{"formula": "tetragonal NdOs₂Si₂ (101)", "sg": "No. 139", "case": "terminated by a half layer of Nd, with Os beneath", "xc": "r2SCAN meta-GGA", "electron work function [eV]": 3.35}
{"formula": "tetragonal yttrium oxytelluride", "sg": "No. 139", "case": "Co atom occupying an Y lattice site (CoY)", "xc": "r2SCAN with HSE06 band edges", "unpaired-spin count for q = -1": 3}
{"formula": "trigonal potassium fluorogermanate", "sg": "No. 164", "case": "S atom occupying a F lattice site (SF)", "xc": "r2SCAN with HSE06 band edges", "remark": "further charges may be stable", "emission FWHM at room temperature for hole capture in charge state -1 [eV]": 0.69}
{"formula": "zinc-blende cadmium telluride", "sg": "No. 216", "case": "Cl atom occupying a Te lattice site complexed with a Te-site vacancy (ClTe–VTe)", "xc": "HSE06 hybrid DFT", "remark": "the host may rearrange around Cl_Te–v_Te(+1); the host may rearrange around Cl_Te–v_Te(-1)", "trap level Et − Ev (+/−) [eV]": 1.44, "trap depth Ec − Et (+/−) [eV]": 0.07}
{"formula": "zinc-blende GaSb", "sg": "F-43m", "case": "Be on Ga's site next to Ga on Sb's site", "xc": "HSE06 hybrid DFT", "trap level Et − Ev (−/3−) [eV]": 0.68, "trap depth Ec − Et (−/3−) [eV]": 0.08}
{"formula": "alpha-Sr3(PO4)2", "sg": "R-3m", "case": "interstitial Li, in the growth that favours it most", "xc": "r2SCAN with HSE06 band edges", "remark": "further charges may be stable", "energy of formation for net charge +1 with the electron chemical potential at the VBM [eV]": -2.45}
{"formula": "low quartz (silicon dioxide)", "case": "C atom occupying a Si lattice site complexed with Na in an interstitial position (C(Si)–Naᵢ)", "xc": "r2SCAN meta-GGA", "remark": "C_Si–Na_i can rearrange into a lower defect", "association energy ((C(Si)-Naᵢ)•• from C(Si)• + Naᵢ•, > 0 is attractive) [eV]": -0.41, "association energy ((C(Si)-Naᵢ)• from C(Si)× + Naᵢ•, > 0 is attractive) [eV]": 0.28, "association energy ((C(Si)-Naᵢ)× from C(Si)× + Naᵢ×, > 0 is attractive) [eV]": 1.99}
{"formula": "orthorhombic MgAlON", "sg": "No. 29", "case": "neutral N-site vacancy (VN), N-rich", "xc": "r2SCAN meta-GGA", "formation energy before relaxation [eV]": 6.10, "change in net magnetisation [μ_B]": 1}